Formula, Space group, Case, Method, Remark, Surface energy σ [J m-2]
MnNi3Ga2, "P-3m1, #164", "(10-10) facet, d_slab = 10.5 Å", DFT (LDA), doubtful: it includes the strain energy of another functional's geometry, 2.17